{"compound": "CeAg2Ga", "space_group": "Fm-3m, no. 225", "method": "HSE06", "volume [Å³/atom]": 21.6}
{"compound": "NbV2C2", "space_group": "R-3m, no. 166", "method": "r²SCAN", "average DOS within approximately ±0.2 eV of the Fermi level [states/eV per atom]": 0.490}
{"compound": "AgAl4", "space_group": "R-3m, no. 166", "method": "r²SCAN", "lowest optical phonon frequency at Γ (imaginary shown as negative) [cm⁻¹]": 73.62}
{"compound": "ScPt2Sn", "space_group": "I4/mmm, no. 139", "method": "r²SCAN", "ΔH_f [eV atom⁻¹]": -0.94}